Simulation summary

crystal & space group & functional & result & experiment \\
\hline
trigonal Mg$_{3}$NiAs$_{2}$ & P-3m1 & HSE06 hybrid DFT & calculated smallest valence-to-conduction band separation at the same k-point 0.71 eV & - \\
Ba2GaNbO6 & Fm-3m & r2SCANh & calculated smallest valence-to-conduction band separation at the same k-point 4.67 eV; volumetric mass density 6.81 g/cm^3; energy above the lowest-energy combination of other phases -5 meV per atom & - \\
Na2TaNbO6 & R3 & HSE06 hybrid DFT & calculated smallest valence-to-conduction band separation at the same k-point 5.90 eV & - \\
Sr2Y2Fe4O11 & Pm & r2SCAN meta-GGA & calculated smallest valence-to-conduction band separation at the same k-point 1.52 eV & - \\
monoclinic CsBiS$_{2}$ & P2$_{1}$/c & HSE06 hybrid DFT & calculated smallest valence-to-conduction band separation at the same k-point 2.74 eV & band gap 1.43 eV (β, CsSbS2 type) \\
Li2CrMoO4 & Imma & r2SCAN+U & calculated smallest valence-to-conduction band separation at the same k-point 2.79 eV & - \\
tetragonal RbBiF$_{4}$ & I4$_{1}$/amd & HSE06 hybrid DFT & calculated smallest valence-to-conduction band separation at the same k-point 6.17 eV & - \\
monoclinic Ag$_{5}$BiSe$_{4}$ & P2/c & HSE06 hybrid DFT & calculated smallest valence-to-conduction band separation at the same k-point 1.18 eV & - \\
monoclinic OsPS & P2$_{1}$/c & HSE06 hybrid DFT & calculated smallest valence-to-conduction band separation at the same k-point 2.49 eV & - \\
K2ZnF4 & I4/mmm & HSE06 hybrid DFT & calculated smallest valence-to-conduction band separation at the same k-point 7.97 eV; volumetric mass density 3.33 g/cm^3; energy above the lowest-energy combination of other phases -5 meV per atom & - \\
cubic Ba$_{2}$HfGeO$_{6}$ & Fm-3m & DFT (PBE) & calculated smallest valence-to-conduction band separation at the same k-point 3.66 eV & - \\
tetragonal NaInSe$_{2}$ & I-42d & r2SCANh & calculated smallest valence-to-conduction band separation at the same k-point 2.51 eV; volumetric mass density 4.06 g/cm^3; energy above the lowest-energy combination of other phases -39 meV per atom & - \\
rhombohedral SrMg(CO$_{3}$)$_{2}$ & R32 & HSE06 hybrid DFT & calculated smallest valence-to-conduction band separation at the same k-point 6.96 eV; volumetric mass density 3.30 g/cm^3 & - \\
Li7Y3Ag2P6 & P31m & HSE06 hybrid DFT & calculated smallest valence-to-conduction band separation at the same k-point 1.82 eV & - \\
hexagonal TlV$_{3}$O$_{6}$(SeO$_{3}$)$_{2}$ & P6$_{3}$ & HSE06 hybrid DFT & calculated smallest valence-to-conduction band separation at the same k-point 4.01 eV & - \\
cubic Mg$_{3}$HgSe$_{4}$ & P-43m & HSE06 hybrid DFT & calculated smallest valence-to-conduction band separation at the same k-point 2.33 eV & - \\